DFT results

| Compound | Symmetry | Method | Remark | TO phonon frequency at Γ [cm⁻¹] | measured |
|---|---|---|---|---|---|
| pyrophanite (manganese(II) titanate) | R-3 | r2SCAN+U, with HSE06's ε∞ | the highest polar mode's | 678 | - |
| rock-salt magnesium sulphide | - | LAK | - | 222 | zone-centre TO phonon = 237 cm⁻¹ (NaCl type) |
| sulvanite Cu3VS4 | P-43m | HSE06 | the highest polar mode's | 463 | - |
| zirconium trisulfide | P21/m | r2SCAN0 | the highest polar mode's | 568 | - |
| YbTe | Fm-3m | revPBE+D3 | - | 131 | zone-centre TO phonon = 98 cm⁻¹ (IR) |
| rock-salt strontium selenide | - | PBE0 | - | 134 | zone-centre TO phonon = 141 cm⁻¹ |
| M-type hexaferrite strontium ferrite | - | r2SCAN+U | the highest polar mode's | 693 | - |
| GdFeO3 | Pnma | PBEsol | the highest polar mode's | 514 | - |